Crystal  Symmetry  System  Method  Remark  Result
Fe3Au5CoNi  Pm  on the lattice of Fe3Pt5CoNi  DFT (PBEsol)  -  mean distance to the nearest neighbour 2.620 Å; mean distance from the Au site to its 12 nearest neighbours 2.655 Å
monoclinic KHSe  No. 11  lattice fixed to that of RbHSe  DFT (PBEsol)  doubtful  mean distance to the nearest neighbour 2.025 Å
trigonal Sn2PtSe6  No. 164  lattice fixed to that of Sn2PtS6  r2SCAN+rVV10  -  mean distance to the nearest neighbour 2.593 Å; mean distance from the Se site to its 3 nearest neighbours 2.593 Å
hexagonal Fe6In2SnSb  No. 187  lattice fixed to that of Pd6In2SnSb  r2SCAN meta-GGA  -  mean distance to the nearest neighbour 2.536 Å; mean distance from the Fe site to its 11 nearest neighbours 2.825 Å
trigonal La2NOCl  No. 156  lattice fixed to that of Ac2NOCl  DFT (PBEsol)  -  mean distance to the nearest neighbour 2.516 Å; mean distance from the La site to its 4 nearest neighbours 2.432 Å
hexagonal Ba2Cu2PAs  No. 187  +3% equibiaxial strain in (10-10), other strain components zero  r2SCAN meta-GGA  -  mean distance to the nearest neighbour 2.772 Å; shortest distance from P to its first shell of neighbours 2.438 Å; longest distance from P to its first shell of neighbours 2.533 Å
rhombohedral Ga3N2P  No. 155  lattice fixed to that of Ga3N2As  r2SCAN+rVV10  -  mean distance to the nearest neighbour 1.917 Å; mean distance from the P site to its 3 nearest neighbours 2.280 Å
FrK2Au3Sb2  R-3m  on the lattice of FrK2Ag3Sb2  r2SCAN meta-GGA  -  mean distance to the nearest neighbour 3.100 Å; mean distance from the Au site to its 2 nearest neighbours 2.683 Å
Ba2OTe  P4/nmm  -3% biaxial strain in the (001) plane  HSE06 hybrid DFT  doubtful: two programs disagree under PBEsol  mean distance to the nearest neighbour 2.753 Å; shortest distance from Ba to its first shell of neighbours 2.449 Å
trigonal Ba3CaHf2O8  No. 164  lattice fixed to that of Ba3CaGe2O8  HSE06 hybrid DFT  -  mean distance to the nearest neighbour 2.055 Å; mean distance from the Hf site to its 4 nearest neighbours 1.909 Å
In2Bi3Sb  P-6m2  -4.5% uniaxial strain along [0001], other dimensions held  r2SCAN meta-GGA  doubtful: the k-mesh, or the interpolation on it, may be too coarse  mean distance to the nearest neighbour 3.097 Å; shortest distance from Bi to its first shell of neighbours 3.106 Å; longest distance from Bi to its first shell of neighbours 3.645 Å
rhombohedral Ir3Pb4  No. 166  lattice fixed to that of Ir3Sn4  r2SCAN meta-GGA  -  mean distance to the nearest neighbour 2.684 Å; mean distance from the Pb site to its first shell of neighbours 2.818 Å